Calculated properties

compound	space group	system	theory	remark	result
Li5O5Sb	C2/m	conduction electrons	HSE06 + spin-orbit coupling	-	Seebeck coefficient at 600 K (doping 1e+18 per cm³) -507 μV/K; Seebeck coefficient at 600 K (doping 1e+19 per cm³) -311 μV/K; Seebeck coefficient at 600 K (doping 1e+20 per cm³) -134 μV/K
BaW2TeO9	P21	electrons	r2SCAN + spin-orbit coupling	-	Seebeck coefficient at 600 K (doping 1e+18 per cm³) -788 μV/K; Seebeck coefficient at 600 K (doping 1e+19 per cm³) -589 μV/K; Seebeck coefficient at 600 K (doping 1e+20 per cm³) -391 μV/K; Seebeck coefficient at 600 K (doping 1e+21 per cm³) -191 μV/K
H2O4PTl	P21/c	p-type transport	HSE06 + spin-orbit coupling	-	Seebeck coefficient at 600 K (doping 1e+18 per cm³) 726 μV/K; Seebeck coefficient at 600 K (doping 1e+19 per cm³) 528 μV/K; Seebeck coefficient at 600 K (doping 1e+20 per cm³) 332 μV/K; Seebeck coefficient at 600 K (doping 1e+21 per cm³) 152 μV/K
CaHfO3	R-3	p-type transport	r2SCAN + spin-orbit coupling	-	Seebeck coefficient at 600 K (doping 1e+18 per cm³) 856 μV/K; Seebeck coefficient at 600 K (doping 1e+19 per cm³) 658 μV/K; Seebeck coefficient at 600 K (doping 1e+20 per cm³) 460 μV/K; Seebeck coefficient at 600 K (doping 1e+21 per cm³) 262 μV/K
Ga2N4Sr3	C2/c	conduction electrons	HSE06 + spin-orbit coupling	-	Seebeck coefficient at 600 K (doping 1e+18 per cm³) -408 μV/K; Seebeck coefficient at 600 K (doping 1e+19 per cm³) -217 μV/K; Seebeck coefficient at 600 K (doping 1e+20 per cm³) -75 μV/K
scheelite-type KO4Re	-	p-type transport	r2SCAN + spin-orbit coupling	The holes are so heavy that they may hop rather than move in bands, which the calculation assumes	Seebeck coefficient at 600 K (doping 1e+18 per cm³) 873 μV/K; Seebeck coefficient at 600 K (doping 1e+19 per cm³) 674 μV/K; Seebeck coefficient at 600 K (doping 1e+20 per cm³) 476 μV/K; Seebeck coefficient at 600 K (doping 1e+21 per cm³) 279 μV/K
AsBiSe3	P21/m	conduction electrons	HSE06 + spin-orbit coupling	-	Seebeck coefficient at 600 K (doping 1e+18 per cm³) -70 μV/K; Seebeck coefficient at 600 K (doping 1e+19 per cm³) -295 μV/K; Seebeck coefficient at 600 K (doping 1e+20 per cm³) -170 μV/K; Seebeck coefficient at 600 K (doping 1e+21 per cm³) -47 μV/K
H7Na5O18Se4	P-1	conduction electrons	HSE06 + spin-orbit coupling	-	Seebeck coefficient at 600 K (doping 1e+18 per cm³) -510 μV/K; Seebeck coefficient at 600 K (doping 1e+19 per cm³) -314 μV/K; Seebeck coefficient at 600 K (doping 1e+20 per cm³) -137 μV/K
O2SSc2	P-3m1	conduction electrons	HSE06 + spin-orbit coupling	-	Seebeck coefficient at 600 K (doping 1e+18 per cm³) -608 μV/K; Seebeck coefficient at 600 K (doping 1e+19 per cm³) -411 μV/K; Seebeck coefficient at 600 K (doping 1e+20 per cm³) -220 μV/K; Seebeck coefficient at 600 K (doping 1e+21 per cm³) -74 μV/K
C2N2O2Sr	R3c	conduction electrons	r2SCAN + spin-orbit coupling	-	Seebeck coefficient at 600 K (doping 1e+18 per cm³) -763 μV/K; Seebeck coefficient at 600 K (doping 1e+19 per cm³) -564 μV/K; Seebeck coefficient at 600 K (doping 1e+20 per cm³) -366 μV/K; Seebeck coefficient at 600 K (doping 1e+21 per cm³) -165 μV/K
BaSr2(AsO4)2	R-3m	electrons	r2SCAN + spin-orbit coupling	-	Seebeck coefficient at 600 K (doping 1e+18 per cm³) -474 μV/K; Seebeck coefficient at 600 K (doping 1e+19 per cm³) -279 μV/K; Seebeck coefficient at 600 K (doping 1e+20 per cm³) -111 μV/K
F6HfK2	C2/c	conduction electrons	HSE06 + spin-orbit coupling	-	Seebeck coefficient at 600 K (doping 1e+18 per cm³) -757 μV/K; Seebeck coefficient at 600 K (doping 1e+19 per cm³) -558 μV/K; Seebeck coefficient at 600 K (doping 1e+20 per cm³) -361 μV/K; Seebeck coefficient at 600 K (doping 1e+21 per cm³) -172 μV/K
F6MgPd	R-3	p-type transport	HSE06 + spin-orbit coupling	The holes are so heavy that they may hop rather than move in bands, which the calculation assumes	Seebeck coefficient at 600 K (doping 1e+18 per cm³) 840 μV/K; Seebeck coefficient at 600 K (doping 1e+19 per cm³) 641 μV/K; Seebeck coefficient at 600 K (doping 1e+20 per cm³) 443 μV/K; Seebeck coefficient at 600 K (doping 1e+21 per cm³) 245 μV/K
In2S5Zn2	R3m	p-type transport	HSE06 + spin-orbit coupling	-	Seebeck coefficient at 600 K (doping 1e+18 per cm³) 608 μV/K; Seebeck coefficient at 600 K (doping 1e+19 per cm³) 410 μV/K; Seebeck coefficient at 600 K (doping 1e+20 per cm³) 216 μV/K; Seebeck coefficient at 600 K (doping 1e+21 per cm³) 37 μV/K
Sr2TaO3N	Cmcm	holes	HSE06 + spin-orbit coupling	-	Seebeck coefficient at 600 K (doping 1e+18 per cm³) 592 μV/K; Seebeck coefficient at 600 K (doping 1e+19 per cm³) 394 μV/K; Seebeck coefficient at 600 K (doping 1e+20 per cm³) 197 μV/K; Seebeck coefficient at 600 K (doping 1e+21 per cm³) 41 μV/K
CaO6Si2Zn clinopyroxene	-	conduction electrons	r2SCAN + spin-orbit coupling	-	Seebeck coefficient at 600 K (doping 1e+18 per cm³) -472 μV/K; Seebeck coefficient at 600 K (doping 1e+19 per cm³) -277 μV/K; Seebeck coefficient at 600 K (doping 1e+20 per cm³) -109 μV/K